Computed values

At the r²SCAN+rVV10 level, initially bare CoSi2(111), ending in a Si-Co-Si trilayer, after adsorbing 24.6 H per nm² (1.10 nm² cell) (remark: a rebuilt layer, which a real surface needn't reach; from a provisional projection) shows a mean ICOHP of the intact back bonds to Co before the modification (surface Si bonded to 1 H of the added atoms) of -2.12 eV and a mean ICOHP of the intact back bonds to Co after the modification (surface Si bonded to 1 H of the added atoms) of -1.90 eV.